Calculated properties

Formula  Space group  System  Theory  Remark  Result
zircon-type HfSiO4  -  v_{O}–H_{i} pair, charge -3, atom: Hf with 1 H at 1.87 Å, 6 O at 2.21 to 2.73 Å, 1 Si at 2.52 Å and 1 Hf at 3.05 Å, 1.5 Å from the defect  PBEsol ΔSCF on r2SCAN geometries  such values missed their lab check, which had only other elements; the frozen core may make Hf's shifts 10 to 20% too large  EB(Hf 4f) − EB(Hf 4f, perfect crystal) -3.62 eV
TiN(111)/Hf0.5Zr0.5O2/TiN(111) heterostructure with an orthorhombic Hf0.5Zr0.5O2 layer  -  Hf atom (bonded to 5 O at 2.01 to 2.20 Å and 1 Ti at 3.43 Å; 2.5 Å from the defect's centre; 2.8 Å into the orthorhombic Hf0.5Zr0.5O2 from the electrode's outer plane that the polarization points away from) at an O vacancy (1.4 Å outside the electrode's outer plane that the polarization points away from) in a stack  r2SCAN ΔSCF  atoms' shifts narrowly missed their lab check; one small model of the interface; the stack's own moments are left out; without the defect, a final state screened by an electron from the metal, up to 1 eV under the poorly screened one; a final state screened by an electron from the metal, up to 1 eV under the poorly screened one; the frozen core made Hf's shifts 21% too large in test molecules  Hf 4f core-level shift relative to the same atom in the defect-free structure -0.33 eV
a-HfO2/1L-WSe2 heterostructure  -  Hf atom (bonded to 7 O at 2.05 to 2.54 Å and 1 F at 2.08 Å; bonded to the added F; 3.0 Å into the amorphous HfO2 from the interface) at an O dangling bond (backed by two Hf) with F in place of the O (charge 0; 1.4 Å into the amorphous HfO2 from the interface) in a stack  HSE06 ΔSCF on HSE06+D3(BJ) geometries  atoms' shifts narrowly missed their lab check; one small model of the interface; the frozen core made Hf's shifts 21% too large in test molecules  Hf 4f core-level shift relative to the same atom in the defect-free structure 0.25 eV
beta-Si3N4  P63/m  C_{Si}–Hf_{Si} pair, charge -2, atom: Hf with 5 N at 2.02 to 2.29 Å, part of the defect  HSE06 ΔSCF on r2SCAN geometries  such values missed their lab check, which had only other elements; the frozen core may make Hf's shifts 10 to 20% too large  Hf 4f core-level shift with respect to Hf_Si in the 0 charge state -0.11 eV